| formula | system | theory | remark | log10(R_Mo(110)/R_SiO₂) for uptake at 150 °C | log10(R_Mo(110)/R_SiO₂) for uptake at 250 °C | log10(R_Mo(110)/R_SiO₂) for uptake at 350 °C |
|---|---|---|---|---|---|---|
| bare Mo(110) versus amorphous SiO2 with 4.1 OH per nm² | initial uptake of HfCl4 after the inhibitor bis(dimethylamino)dimethylsilane (100 Pa; a full layer wherever it stays), precursor at 10 Pa | transition-state theory on optB88-vdW//r2SCAN+rVV10 (no better than guessing on published processes) | r2SCAN+rVV10 missed its lab check on sticking probabilities; first steps on ideal surfaces, not a film's selectivity; one patch of a glass that a learned potential made; the slab has a lower form; this approach missed its lab check on selectivity; uptake on Mo(110) is rough; uptake on SiO2 is rough | -5.3 | -4.7 | -3.9 |